Simulation summary

Ir (Fm-3m), unsupported (110) film with a thickness of 1.09 nm, made, conduction along [1-10] at 300 K, 8 atomic planes thick / RPBE on rescaled r2SCAN geometries (remark: not checked against measurements; a lower magnetic state may have been missed; functionals differ widely on its moments) / ballistic conductance per unit width for a Fermi level shift of -0.2 eV 18.7 G₀/nm / ballistic conductance per unit width for a Fermi level shift of -0.1 eV 20.0 G₀/nm / ballistic conductance per unit width for a Fermi level shift of +0.1 eV 23.1 G₀/nm / ballistic conductance per unit width for a Fermi level shift of +0.2 eV 24.4 G₀/nm